Calculated properties

* SiO2 on Si(001) under 1.5% biaxial tension, Si atom (bonded to 1 O at 1.66 Å and 2 Si at 2.30 to 2.34 Å; 1.4 Å from the defect's centre; 0.9 Å into the Si from the interface) at an O vacancy (charge 0; 0.3 Å into the Si from the interface) in a stack: PBEsol ΔSCF on HSE06 geometries (remark: atoms' shifts narrowly missed their lab check; one small model of the interface; the frozen core made Si's shifts 12% too large in test molecules) core-level Si 2p binding-energy shift (relative to the mean line inside the Si without the defect) 0.75 eV, initial-state part of the Si 2p shift (relative to the mean line inside the Si without the defect) 0.55 eV, final-state (screening) part of the Si 2p shift (relative to the mean line inside the Si without the defect) 0.20 eV
* diamond cubic Si [Fd-3m], S on Si's site next to interstitial O, charge 0, atom: Si with 1 O at 1.70 Å and 3 Si at 2.35 to 2.50 Å, 1.7 Å from the defect: HSE06 ΔSCF on r2SCAN geometries (remark: such values missed their lab check; one k-point can split like atoms by about 0.3 eV; the frozen core may make Si's shifts 10 to 20% too large) core-level Si 2p binding-energy shift (relative to the perfect crystal) 1.14 eV